DFT results

vdW-DF run on orthorhombic ordered Sn0.5Si0.5O2 (Cmmm) finished: formation energy from the elements = -2.09 eV/atom
DFT (PBEsol) run on orthorhombic InCu2LaBa2O7 (Pmm2) finished: formation energy from the elements = -2.07 eV/atom